compound; space group; method; result
monoclinic K2Zn2Mo3O12; P2_1/c, no. 14; r2SCAN shifted to the HSE06 gap; "principal refractive index at 589 nm (axis inclined 28° to c) 1.90; n_b(589 nm) 1.91; refractive index for 589 nm light polarised at an angle of 47° to the a-axis 1.92"
tetragonal NaPuWO4(SO4); I-4, no. 82; r2SCAN shifted to the HSE06 gap; "n(E ⊥ c) at 589 nm 1.85; refractive index at 589 nm for light polarized along c 1.87"
BiZnO3; P-1; r2SCAN shifted to the HSE06 gap; "principal refractive index at 589 nm (axis inclined 18° to c) 2.60; n (λ = 589 nm, E at 31° to b) 2.81; refractive index for 589 nm light polarised at an angle of 23° to the a-axis 2.94"
orthorhombic PtSe2 (platinum(IV) selenide); Pbca, no. 61; r2SCAN+rVV10 shifted to the HSE06 gap; "RI at 589 nm (along a) 4.16; n_b(589 nm) 4.12; refractive index at 589 nm for light polarized along c 3.22"